Computed values

crystal; case; method; remark; average DOS within approximately ±0.4 eV of the Fermi level [states/eV per atom]; DOS spin polarization near EF [%]; total magnetization of the cell [μ_B]; max. atomic spin moment ms [μ_B]
Nb3VTe8; Sb substituting for Te (next to 2 Nb and 1 V) in a sheet, 12.5% Sb; BEEF-vdW; not the ground state; 0.629; 9.57; 2.335; 1.532